Task: estimate the DFT-LDA result for PtAg3Cu4 in No. 25 (+1.5% isotropic strain within the (010) plane).
Answer: calculated energy band gap 0.00 eV

Task: estimate the HSE03 result for Ba2Au2Zn in No. 12 (-0.8% isotropic strain within the (001) plane).
Answer: calculated energy band gap 0.00 eV

Task: estimate the B1WC result for C2H5O3Re in No. 14 (at a pressure of 6 GPa).
Answer: calculated energy band gap 4.57 eV

Q: What does DFT-LDA give for Cs2MgBr2Cl2 in No. 139?
A: The calculated energy band gap is 4.37 eV.

Q: What does HSE06 hybrid DFT give for Ca2GaO3Br in No. 129 (at a pressure of 9 GPa)?
A: The calculated energy band gap is 5.14 eV.

Q: What does optPBE-vdW give for Hf3ZrSb2As2 in No. 187?
A: The calculated energy band gap is 0.00 eV.

Task: estimate the optB86b-vdW result for SrBi4O6Br2 in I4/mmm.
Answer: calculated energy band gap 0.00 eV

Task: estimate the r2SCAN meta-GGA result for Cu4AgAl5 in No. 123 (uniaxial strain ε = +2.4% along [110]).
Answer: calculated energy band gap 0.00 eV

Q: What does DFT-LDA give for Pt4Te in No. 114?
A: The calculated energy band gap is 0.00 eV.

Task: estimate the HSE06 hybrid DFT result for In5AlP4Sb2 in P3m1 (on the lattice of In5AlAs4Sb2).
Answer: calculated energy band gap 0.00 eV

Task: estimate the HSE06 hybrid DFT result for AgZn2InSe4 in Pm (on the lattice of AgZn2GaSe4).
Answer: calculated energy band gap 0.68 eV

Task: estimate the HSE06 hybrid DFT result for rhombohedral Lu6MoO12 in No. 148.
Answer: calculated energy band gap 3.62 eV

Task: estimate the DFT (PBEsol) result for Hf3GeO8 in I-42m (on the lattice of Hf3SiO8).
Answer: calculated energy band gap 4.65 eV

Q: What does HSE06 hybrid DFT give for TaNb6 in No. 139?
A: The calculated energy band gap is 0.00 eV.

Task: estimate the DFT (PBEsol) result for CsK3S2 in No. 115.
Answer: calculated energy band gap 1.98 eV

Q: What does DFT (PBEsol) give for TaMoNiAl9 in No. 146 (at a pressure of 20 GPa)?
A: The calculated energy band gap is 0.00 eV.

Task: estimate the HSE06 hybrid DFT result for Sr2HfPtO6 in C2/m (at 10 GPa).
Answer: calculated energy band gap 3.70 eV

Q: What does HSE06 hybrid DFT give for CaZn2O3 in No. 71 (at a pressure of 15 GPa)?
A: The calculated energy band gap is 3.22 eV.

Task: estimate the r2SCANh result for Ga4Al2PSb5 in R3.
Answer: calculated energy band gap 0.78 eV

Q: What does DFT-LDA give for barium hexafluoronickelate(IV) in No. 166?
A: The calculated energy band gap is 1.15 eV.

Q: What does CAM-B3LYP give for Sr3MoO6 in C2/m?
A: The calculated energy band gap is 6.79 eV.

Q: What does HSE06 hybrid DFT give for Sr2Pd4ZnPb3 in No. 115?
A: The calculated energy band gap is 0.00 eV.

Q: What does HISS give for cubic potassium manganese chloride (-3% isotropic strain within the (111) plane)?
A: The calculated energy band gap is 6.33 eV.

Q: What does v2-sregTM give for Ir2Rh4Al3Ga3 in No. 47 (uniaxial strain ε = +2.4% along [100])?
A: The calculated energy band gap is 0.00 eV.

Task: estimate the HSE06+D3(BJ) result for C48H26N20 in No. 2 (at a pressure of 3 GPa) (remark: doubtful: the gap is so narrow that the bands may be crossed or inverted).
Answer: calculated energy band gap 0.12 eV

Task: estimate the r2SCAN meta-GGA result for niobium diphosphide in No. 12 (-2% isotropic strain within the (010) plane).
Answer: calculated energy band gap 0.00 eV

Task: estimate the MGGAC result for SnHg2ZnTe4 in No. 115.
Answer: calculated energy band gap 0.56 eV

Task: estimate the HISS result for Sr6AlGaO2 in No. 123 (P4/mmm atomic arrangement with 33% mixed pairs).
Answer: calculated energy band gap 0.00 eV

Q: What does DD-PBE0 give for PbMg2S3 in No. 156?
A: The calculated energy band gap is 2.53 eV.

Task: estimate the r2SCAN+D3(BJ) result for Pb4H6Cl10Si4 in No. 2 (at a pressure of 4.5 GPa).
Answer: calculated energy band gap 1.78 eV

Q: What does DFT (PBEsol) give for cubic antiperovskite Ca3SnO (+1.5% biaxial strain in (110), no Poisson relaxation)?
A: The calculated energy band gap is 0.00 eV.

Task: estimate the PBEsol+U result for Mg3ZnV2O8 in R-3m.
Answer: calculated energy band gap 0.00 eV